Computed values

Calculations on tetragonal Rh1 Sc5 Zn4 [P4/mmm] with r2SCAN meta-GGA yield a V/N of 18.1 Å3/atom. Calculations on monoclinic S3 Sc5 Se1 Si1 [Cm] with r2SCAN meta-GGA yield a V/N of 18.8 Å3/atom.